Calculated properties

With DFT-r2SCAN, we obtain for neutral antisite Nb on the Mo sublattice (NbMo) in NbMo2TiC4 (P-1) (pure-element reservoirs, 32-atom supercell) a defect formation energy of -1.27 eV. With DFT (LDA), we obtain for neutral antisite Se on the In sublattice (SeIn) (next to 1 Se and 5 Te) in Ga3In4Te6Se (P-1) (pure-element reservoirs, 28-atom supercell) (remark: doubtful: it includes the strain energy of another functional's geometry) a defect formation energy of 0.96 eV. Calculations on a neutral N interstitial in Pt3Ag4 (R3) (28-atom cell, Ag-rich) with DFT-PBEsol yield a defect formation energy of 2.29 eV. With r2SCAN+SOC, we obtain for a neutral Al vacancy (VAl) (next to 6 Al and 6 Nb) in AlMoNb2C2 (P3m1) (pure-element reservoirs, 48-atom supercell) (remark: doubtful: it includes the strain energy of another functional's geometry) a defect formation energy of 2.71 eV. Calculations on a neutral Sn vacancy (VSn) (site 3 of 5) in BiSn5Cu4Au2 (P3m1) (pure-element reservoirs, 36-atom supercell) with DFT-r2SCAN yield a defect formation energy of 1.20 eV. Calculations on a neutral Zn vacancy (VZn) (next to 4 Se) in Zn4CdSSe4 (I-4m2) (pure-element reservoirs, 30-atom supercell) with DFT-HSE06 (remark: doubtful: it includes the strain energy of another functional's geometry) yield a defect formation energy of 4.55 eV. With DFT-PBEsol, we obtain for a neutral native Fe interstitial (Fe_{i}) in FeSb4 (C222_1) (30-atom host supercell, Fe-rich regime) a defect formation energy of 1.04 eV. Calculations on a neutral S vacancy (VS) (site 1 of 7) in Sn3ZrS7Se (P1) (pure-element reservoirs, 24-atom supercell) with r2SCAN+D3(BJ) (remark: doubtful: it includes the strain energy of another functional's geometry) yield a defect formation energy of 1.91 eV. With DFT-r2SCAN, we obtain for a neutral Ga vacancy (VGa) (site 2 of 2) in Al12Ga3Zn (P4/mmm) (pure-element reservoirs, 32-atom supercell) (remark: doubtful) a defect formation energy of 0.42 eV. Calculations on a neutral Ba vacancy (VBa) (site 2 of 2) in Ba6NO3F2 (C2/m) (pure-element reservoirs, 36-atom supercell) with DFT (LDA) (remark: doubtful: it includes the strain energy of another functional's geometry) yield a defect formation energy of 1.95 eV. With DFT-PBEsol, we obtain for a neutral Ti vacancy (VTi) (site 2 of 2) in PtTi3Se6 (R-3) (pure-element reservoirs, 30-atom supercell) a defect formation energy of 3.56 eV. With HSE06+D3(BJ), we obtain for neutral antisite Te on the Se sublattice (TeSe) (site 2 of 4) in ZrHfSe2Te2 (P3m1) (pure-element reservoirs, 48-atom supercell) (remark: doubtful: it includes the strain energy of another functional's geometry) a defect formation energy of 0.63 eV.